Calculated properties

## cinnabar-type HgSe (space group P3121), +3% biaxial strain in the (10-10) plane
PBEsol results
remark: doubtful
relative permittivity εr (electronic contribution, averaged over directions): 12.80
static refractive index n(0) averaged over directions: 3.577
experiment: unstrained HgSe (F-43m): refractive index 3.46 (at 589 nm); unstrained HgSe (zincblende, F-43m): electronic permittivity 21